First-principles data

When the reaction Si(OH)$_{3}$-SiF$_{3}$ + OH⁻ (Si-Si cleavage, aqueous, Si cluster model) (3 extra explicit H2O, [etchant] = 1 M, associative pathway) is calculated with ωB97M-V/SMD//B3LYP-D4 (remark: this method missed its lab check), the ΔE$_{elec}$ of I3 relative to the reactant asymptote, bond broken and new group on the central atom is -90.3 kJ mol⁻¹, the electronic energy of the fourth transition state relative to the separated reactants (Si-O forms and 2 H transfers) is -68.6 kJ/mol and the ΔE$_{elec}$ of the product complex vs. separated reactants is -195.5 kJ mol⁻¹.
When the reaction of H$_{3}$PO$_{4}$ with Zr(OH)$_{3}$–OZr(OH)$_{3}$ (model compound for ZrO$_{2}$) that cleaves the Zr–O linkage in aqueous solution (1 further explicit water, [etchant] = 1 M, path with the metal binding the incoming group first) is calculated with ωB97M-V/SMD//B3LYP-D4 (remark: this method missed its lab check; includes the metal's uptake of water; the metal may hold too few waters; forms with a further bridge, which can be much lower, were left out), the E$_{rel}$(Int3) vs. separated reactants, bond unbroken, new non-aqua group on the metal is -183.8 kJ mol⁻¹, the electronic energy ΔE of transition state 4 (Zr–O bond rupture) referenced to the free reactants is -144.0 kJ mol⁻¹ and the ΔE$_{elec}$ of the product complex vs. separated reactants is -142.1 kJ mol⁻¹.
When Si–N bond scission by aqueous HF/HCl in the SiN_x model cluster Si(NHSiH$_{3}$)(NH$_{2}$)$_{2}$-NHSiH$_{3}$ (3 extra explicit H2O, [preassociated etchant] = 1 M, associative mechanism) is calculated with ωB97M-V/SMD//B3LYP-D4 (remark: this method missed its lab check), the electronic energy of INT3 (adduct) relative to the separated reactants is -224.4 kJ mol⁻¹, the electronic energy ΔE of transition state 4 (Si–N bond rupture) referenced to the free reactants is -190.3 kJ mol⁻¹ and the ΔE$_{elec}$ of the product complex vs. separated reactants is -218.5 kJ mol⁻¹.